DFT results

TPSS predicts that ScInN2 [R-3m] has a conduction-band effective mass of 0.69 m_e.

PET-MAD-S 1.6 (machine-learned potential) gives CSi2 [Cm] an atomic volume of 12.9 Å³ per atom.

PBEsol predicts that cadmium manganese telluride (CdMnTe2) [Cm] (+1.5% shear strain between [100] and [010]) has a highest spin magnetic moment among all atomic sites of 4.116 μB, an elastic strain energy of 0.290 meV atom⁻¹ and a tangential stress of 0.196 GPa.

PBEsol gives platinum palladium nickel germanide (PtPdNi2Ge4) [Pm] a d_min(Pt–first shell) of 2.409 angstrom and a longest Pt–neighbour distance in the first coordination sphere of 2.890 angstrom.